[harmonic transition-state theory on RPBE//rev-vdW-DF2] the reaction (CH3)2NNH2* → CH3N(CH2)NH2* + H* on Ru(0001) precovered with 5.9 Cl per nm², 1.02 nm² cell (remark: any barrier to entering the layer is left out; may be too fast, as any rise to the separated fragments isn't counted): log₁₀ of the reaction probability per gas-surface collision at 300 °C, without blocking by the layer = -11.9
[harmonic transition-state theory on rev-vdW-DF2] the reaction CH3CH2OH* → CH3CH2O* + H* on Rh(111) precovered with 3.0 PF3 per nm², 1.01 nm² cell (remark: this method missed its lab check on clean surfaces' barriers; any barrier to entering the layer is left out): log₁₀ of the reaction probability per gas-surface collision at 300 °C, without blocking by the layer = -2.1
[harmonic transition-state theory on rev-vdW-DF2] the reaction chd* → cyclo[CH2CHCHCHCHCH]* + H* on Ir(111) precovered with 5.8 CO per nm², 1.03 nm² cell, chd: 1,3-cyclohexadiene (remark: this method missed its lab check on clean surfaces' barriers; the layer rearranges into a higher form than its reference, and a lower one may exist; any barrier to entering the layer is left out; may be too fast, as any rise to the separated fragments isn't counted): log₁₀ of the reaction probability per gas-surface collision at 300 °C, without blocking by the layer = 0.0
[harmonic transition-state theory on r²SCAN+rVV10//rev-vdW-DF2] transfer of one hydrogen atom from CH₃CH₂I* to the surface, leaving CH₃CHI*, on Mo(110) initially covered with 2.3 EtCp groups/nm², surface cell area 1.75 nm² (remark: the same calculation in rev-vdW-DF2 missed its lab check on clean surfaces' barriers; any barrier to entering the layer is left out; may be too fast, as any rise to the separated fragments isn't counted; a reactant or product has no intact minimum; further bonds break past the saddle): log₁₀ of the reaction probability per gas-surface collision at 300 °C, without blocking by the layer = -4.3